Calculated properties

Task: estimate the HSE06 (relaxed in HSE06) result for substitutional F at the O site in a-InGaZnO with In:Ga:Zn = 2:1:3 (site average) (remark: a learned potential made the glass; not checked against measurements; some of the neutral vacancies are shallow in r2SCAN, and may ionise in a larger cell).
Answer: Fermi level, counted upwards from the conduction band minimum, at which the ion takes two electrons and parts into a neutral O vacancy and a distant ion (charge +1) 0.67 eV

Task: estimate the DFT (r2SCAN) result for the F dopant at the O site of amorphous Ga-Zn-O with cation ratio Ga:Zn = 1:5 (O site originally coordinated by four Zn atoms at 1.96, 2.00, 2.02 and 2.03 Å) (remark: a learned potential made the glass; not checked against measurements; one site in one model).
Answer: Fermi level, counted upwards from the conduction band minimum, at which the ion takes two electrons and parts into a neutral O vacancy and a distant ion (charge +1) 0.47 eV

Q: What does hybrid DFT (HSE06) give for the Cl dopant at the O site of amorphous In-Ga-O with cation ratio In:Ga = 3:1 (O site, first coordination shell in the undefected structure: 2 Ga (1.84, 1.88 Å) + 1 In (2.18 Å)) (remark: a learned potential made the glass; not checked against measurements; one site in one model)?
A: The Fermi level, counted upwards from the conduction band minimum, at which the ion takes two electrons and parts into a neutral O vacancy and a distant ion (charge +1) is 0.68 eV.

Task: estimate the DD-PBE0 result for Cl on O's site in amorphous InGaZnO4 (cooled at 270 K/ps) (at an O site originally bonded to Zn at 1.87 Å, Zn at 1.98 Å, In at 2.08 Å, In at 2.22 Å) (remark: a learned potential made the glass; not checked against measurements; one site in one model; includes a lasting rearrangement of the glass).
Answer: Fermi level, counted upwards from the conduction band minimum, at which the ion takes two electrons and parts into a neutral O vacancy and a distant ion (charge +1) 0.11 eV

Task: estimate the hybrid DFT (HSE06) result for the F dopant at the O site of amorphous In-Ga-O with cation ratio In:Ga = 1:1 (O site, first coordination shell in the undefected structure: 2 Ga (1.84, 1.85 Å) + 1 In (2.18 Å)) (remark: a learned potential made the glass; not checked against measurements; one site in one model).
Answer: Fermi level, counted upwards from the conduction band minimum, at which the ion takes two electrons and parts into a neutral O vacancy and a distant ion (charge +1) 0.44 eV

Task: estimate the DD-PBE0 result for the F dopant at the O site of amorphous In-Zn-O with cation ratio In:Zn = 1:2 (at an O site with original bond lengths of 1.92, 1.99 and 2.08 Å (Zn–O) and 2.10 Å (In–O)) (remark: a learned potential made the glass; not checked against measurements; one site in one model).
Answer: Fermi level, counted upwards from the conduction band minimum, at which the ion takes two electrons and parts into a neutral O vacancy and a distant ion (charge +1) 0.28 eV

Task: estimate the HISS result for substitutional F at the O site in a-InGaZnO with In:Ga:Zn = 2:1:1 (oxygen position formerly bound to gallium (1.79 Å), zinc (1.93 Å) and indium (2.08 Å)) (remark: a learned potential made the glass; not checked against measurements; one site in one model).
Answer: Fermi level, counted upwards from the conduction band minimum, at which the ion takes two electrons and parts into a neutral O vacancy and a distant ion (charge +1) 0.52 eV

Q: What does DFT (r2SCAN) give for the F dopant at the O site of amorphous Ga-Zn-O with cation ratio Ga:Zn = 1:1 (at the oxygen site bound to gallium at 1.85 and 1.89 Å and to zinc at 2.12 and 2.25 Å prior to defect formation) (remark: a learned potential made the glass; not checked against measurements; one site in one model)?
A: The Fermi level, counted upwards from the conduction band minimum, at which the ion takes two electrons and parts into a neutral O vacancy and a distant ion (charge +1) is 0.48 eV.

Task: estimate the DFT (r2SCAN) result for F on O's site in amorphous In-Ga-Zn oxide (In:Ga:Zn = 5:1:3) (at an O site originally bonded to Zn at 1.91 Å, Zn at 1.98 Å, In at 2.16 Å, In at 2.23 Å) (remark: a learned potential made the glass; not checked against measurements; one site in one model).
Answer: Fermi level, counted upwards from the conduction band minimum, at which the ion takes two electrons and parts into a neutral O vacancy and a distant ion (charge +1) 0.75 eV

Task: estimate the DD-PBE0 result for the F dopant at the O site of amorphous In-Zn-O with cation ratio In:Zn = 1:3 (site: O, original neighbors: In 2.08 Å, In 2.11 Å, Zn 2.15 Å, In 2.35 Å) (remark: a learned potential made the glass; not checked against measurements; one site in one model).
Answer: Fermi level, counted upwards from the conduction band minimum, at which the ion takes two electrons and parts into a neutral O vacancy and a distant ion (charge +1) 0.27 eV

Q: What does HISS give for substitutional F at the O site in amorphous Ga2O3 (O site, d(Ga–O) = 1.83, 1.90, 1.93 Å in the defect-free cell) (remark: a learned potential made the glass; not checked against measurements; one site in one model)?
A: The Fermi level, counted upwards from the conduction band minimum, at which the ion takes two electrons and parts into a neutral O vacancy and a distant ion (charge +1) is -0.63 eV.

Q: What does HSE06 (relaxed in HSE06) give for substitutional Cl at the O site in a-InGaZnO with In:Ga:Zn = 1:1:2 (O site, pre-defect nearest-neighbor distances 1.94 Å (Zn), 2.00 Å (Zn), 2.12 Å (In), 2.14 Å (Ga)) (remark: a learned potential made the glass; not checked against measurements; one site in one model; includes a lasting rearrangement of the glass)?
A: The Fermi level, counted upwards from the conduction band minimum, at which the ion takes two electrons and parts into a neutral O vacancy and a distant ion (charge +1) is 0.31 eV.

Q: What does hybrid DFT (HSE06) give for substitutional Cl at the O site in a-InGaZnO with In:Ga:Zn = 5:1:6 (O site with Ga–O = 1.82 Å and In–O = 2.13, 2.19 Å before defect formation) (remark: a learned potential made the glass; not checked against measurements; one site in one model)?
A: The Fermi level, counted upwards from the conduction band minimum, at which the ion takes two electrons and parts into a neutral O vacancy and a distant ion (charge +1) is 0.70 eV.

Task: estimate the HISS result for F on O's site in amorphous In-Ga-Zn oxide (In:Ga:Zn = 10:1:1) (at an O site originally bonded to Ga at 1.86 Å, Ga at 1.87 Å, Zn at 1.97 Å) (remark: a learned potential made the glass; not checked against measurements; one site in one model; includes a lasting rearrangement of the glass).
Answer: Fermi level, counted upwards from the conduction band minimum, at which the ion takes two electrons and parts into a neutral O vacancy and a distant ion (charge +1) 1.26 eV

Q: What does DD-PBE0 give for the F dopant at the O site of amorphous In-Zn-O with cation ratio In:Zn = 1:5 (O site originally coordinated by four Zn atoms at 1.95, 1.96, 1.96 and 2.01 Å) (remark: a learned potential made the glass; not checked against measurements; one site in one model)?
A: The Fermi level, counted upwards from the conduction band minimum, at which the ion takes two electrons and parts into a neutral O vacancy and a distant ion (charge +1) is 0.30 eV.

Q: What does hybrid DFT (HSE06) give for the Cl dopant at the O site of amorphous In-Zn-O with cation ratio In:Zn = 1:1 (first coordination shell of the O site before defect formation: Zn 1.96 Å, In 2.09 Å, In 2.14 Å, Zn 2.22 Å) (remark: a learned potential made the glass; not checked against measurements; one site in one model)?
A: The Fermi level, counted upwards from the conduction band minimum, at which the ion takes two electrons and parts into a neutral O vacancy and a distant ion (charge +1) is 0.73 eV.

Task: estimate the hybrid DFT (HSE06) result for substitutional F at the O site in a-InGaZnO with In:Ga:Zn = 3:2:1 (O site, first coordination shell in the undefected structure: 2 Ga (1.85, 1.88 Å) + 1 In (2.20 Å)) (remark: a learned potential made the glass; not checked against measurements; one site in one model).
Answer: Fermi level, counted upwards from the conduction band minimum, at which the ion takes two electrons and parts into a neutral O vacancy and a distant ion (charge +1) 0.65 eV

Task: estimate the hybrid DFT (HSE06) result for substitutional F at the O site in a-InGaZnO with In:Ga:Zn = 3:1:2 (O site, d(In–O) = 2.09, 2.10, 2.15 Å in the defect-free cell) (remark: a learned potential made the glass; not checked against measurements; one site in one model).
Answer: Fermi level, counted upwards from the conduction band minimum, at which the ion takes two electrons and parts into a neutral O vacancy and a distant ion (charge +1) 0.78 eV

Task: estimate the DD-PBE0 result for the F dopant at the O site of amorphous In-Ga-O with cation ratio In:Ga = 1:2 (O site with Ga–O = 1.82 Å and In–O = 2.10, 2.21 Å before defect formation) (remark: a learned potential made the glass; not checked against measurements; one site in one model).
Answer: Fermi level, counted upwards from the conduction band minimum, at which the ion takes two electrons and parts into a neutral O vacancy and a distant ion (charge +1) 0.00 eV